Calculations on SrVF6 in P-1 with r²SCAN+U yield a mean Bader charge (Sr) of 1.79 e, a mean Bader charge (V) of 2.44 e and a mean Bader charge (F) of -0.70 e.
Calculations on Rb₂CeBr₄Cl₂ in #12 with r²SCAN+rVV10 yield a mean Bader charge (Rb) of 0.88 e, a mean Bader charge (Ce) of 2.09 e, a mean Bader charge (Br) of -0.63 e and a mean Bader charge (Cl) of -0.66 e.
Calculations on Ca₂CuPdN₂ in #47 with r²SCAN yield a bulk modulus of 103 GPa.
Calculations on ScAuGa₅ in #123 with r²SCAN yield a resistivity times mean free path along worst axis of 21.2 ×10⁻¹⁶ Ω m².
With r²SCAN, we obtain for Mg₃Ag₃AuZn₂ in #189 a reflectance (450 nm) of 71 %, a reflectance (550 nm) of 71 %, a reflectance (633 nm) of 75 % and a reflectance (650 nm) of 77 %.
Calculations on SrWF₅ in #15 with r²SCAN+U yield a nearest neighbours (W–F) of 2.04 Å and a nearest neighbours (Sr–F) of 2.36 Å.
Calculations on Y₂Ge in #63 with r²SCAN yield a mean interband ε2 from 800 to 2500 nm of 26.
Calculations on MgFeP in #62 with r²SCAN yield a shear modulus of 65.4 GPa, a Young's modulus of 159 GPa, a Poisson ratio of 0.21, a density of 4.31 g/cm³, a hydrostatic bulk modulus of 91.7 GPa and a universal anisotropy index of 0.13.
Calculations on LaSc₂S₃ in #164 with r²SCAN yield an energy of formation of -2.19 eV/atom.
With HSE06, we obtain for Cd₃MnCl₈ in #166 a calculated least direct gap of 4.32 eV.
With r²SCAN+U shifted to the HSE06 gap, we obtain for BaMn(SO4)2 in C2/m an onset of direct absorption at 1 per μm of 6.74 eV, a calculated onset above band gap of 0.83 eV, an onset of direct absorption at 10 per μm of 7.95 eV, a direct absorption at 589 nm of 0.00 per μm and an efficiency of an ideal solar cell 0.5 μm thick by direct absorption of 0.0 %.
Calculations on Pd9Ga2Sb in P4/mmm with r²SCAN yield a field gradient Vzz (Ga) of 0.01 ×10²¹ V/m², a field gradient Vzz (Sb) of 2.52 ×10²¹ V/m², a field gradient's asymmetry (Sb) of 0.00, a quadrupole coupling size (Sb) of 33.0 MHz and a highest NQR line (Sb) of 9.91 MHz.
With r²SCAN, we obtain for AgNiTe in #129 a resistivity times mean free path along worst axis of 18.5 ×10⁻¹⁶ Ω m².
Calculations on Zr₃Pd₂PtIn₃ in #189 with r²SCAN yield a colour CIELAB (L*) of 79, a colour CIELAB (a*) of 0.00, a colour CIELAB (b*) of 6 and a colour CIELAB (C*) of 6.
With r²SCAN, we obtain for TaO(AsO₄) in #85 a field gradient Vzz (Ta) of -17.0 ×10²¹ V/m², a field gradient's asymmetry (Ta) of 0.00, a quadrupole coupling size (Ta) of 1304 MHz, a highest NQR line (Ta) of 279 MHz, a field gradient Vzz (As) of 4.48 ×10²¹ V/m² and a field gradient's asymmetry (As) of 0.00.
Calculations on CrRhSe₄ in #12 with r²SCAN+rVV10 yield an electrons per atom (filled shells, Cr 3d) of 4.8, a band centre from the Fermi level (filled shells, Cr 3d) of -2.06 eV, an electrons per atom (filled shells, Rh 4d) of 7.9, a band centre from the Fermi level (filled shells, Rh 4d) of -2.68 eV, an electrons per atom (filled shells, Se 4p) of 4.3 and a band centre from the Fermi level (filled shells, Se 4p) of -3.05 eV.
With r²SCAN, we obtain for NaAcNbN₃ in #15 a calculated least direct gap with spin-orbit coupling of 1.32 eV.
Calculations on La₂YGaC in #123 with r²SCAN yield a permittivity at 633 nm (ε1) of 3.1 and a permittivity at 633 nm (ε2) of 17.
With r²SCAN+rVV10, we obtain for TaBS in #166 a unscreened plasma energy of free electrons of 2.96 eV, a least unscreened plasma energy over polarisations of 0.32 eV, a lowest plasmon of 23.03 eV, a sunlight absorbed by an opaque piece of 55 %, a daylight through a 10 nm film of 39 % and a width of hyperbolic range of 0.01 eV.
Calculations on AcRuSiH in P4/nmm with r²SCAN yield an interband ε2 (0.5 eV) of 8.3, an interband ε2 (0.75 eV) of 20, an interband ε2 (1 eV) of 22, an interband ε2 (1.25 eV) of 20, an interband ε2 (1.5 eV) of 16 and an interband ε2 (2 eV) of 11.
With r²SCAN+rVV10 shifted to the HSE06 gap, we obtain for CsYI₄ in #15 a refractive index at long wavelengths of 1.79, an electronic permittivity of 3.22, a refractive index at 589 nm of 1.85, a birefringence at long wavelengths of 0.018, a birefringence at 589 nm of 0.023 and a Abbe number of 18.
With r²SCAN, we obtain for Ca2RhH5 in I4mm a bulk modulus of 53 GPa.
With r²SCAN+rVV10, we obtain for PHF₄ in #14 an electrons per atom (filled shells, P 3p) of 1.2, a band centre from the valence band top (filled shells, P 3p) of -5.50 eV, an electrons per atom (filled shells, H 1s) of 1.0, a band centre from the valence band top (filled shells, H 1s) of -2.90 eV, an electrons per atom (filled shells, F 2p) of 5.5 and a band centre from the valence band top (filled shells, F 2p) of -3.19 eV.
With r²SCAN, we obtain for Pd3ZnB in Cc (remark: metallic, and in good metals electrons carry most of the heat) a bulk over shear modulus of 4.09, a longitudinal sound speed of 4.55 km/s, a transverse sound speed of 1.95 km/s, a mean sound speed of 2.21 km/s, a Debye temperature of 276 K and a minimum lattice thermal conductivity of 0.83 W/(m K).
Calculations on CsLaTeBr₂ in #63 with r²SCAN+rVV10 yield a nearest neighbours (La–Br) of 2.91 Å, a nearest neighbours (La–Te) of 3.26 Å and a nearest neighbours (Cs–Br) of 3.55 Å.
With r²SCAN, we obtain for CsAg₂F₇ in #15 a distance to the next valence band of 0.00 eV.
With r²SCAN+rVV10, we obtain for HgSnPo in #129 an energy of formation of -0.06 eV/atom.
Calculations on URu2Al10 in Cmcm with r²SCAN yield an elastic constant (C11) of 246 GPa, an elastic constant (C12) of 54.4 GPa, an elastic constant (C13) of 65.3 GPa, an elastic constant (C22) of 267 GPa, an elastic constant (C23) of 59.9 GPa and an elastic constant (C33) of 238 GPa.
With r²SCAN+rVV10, we obtain for ordered Cs₂Rb₀.₅K₀.₅Bi in #187 an energy of formation of -0.52 eV/atom.
Calculations on Rb2PbNiBr6 in Fm-3m with r²SCAN+U+rVV10 yield a nearest neighbours (Ni–Br) of 2.55 Å, a nearest neighbours (Pb–Br) of 2.93 Å and a nearest neighbours (Rb–Br) of 3.87 Å.
With r²SCAN+rVV10, we obtain for C16H12Cl4CuN2O5 in P-1 a magnetisation of 0.026 T.
Calculations on SrCa3O4 in Pm-3m with r²SCAN yield an elastic constant (C11) of 216 GPa, an elastic constant (C12) of 56.4 GPa and an elastic constant (C44) of 70.8 GPa.